1. +2%-strained 3C-SiC(111) with 66.7% F and 33.3% Cl coverage on its Si face: GGA-PBEsol grafting energy -0.962 eV per site
2. MoO₂Br₂ [Cc, No. 9]: r2SCAN+D4 magnetization M 0.00 μB per atom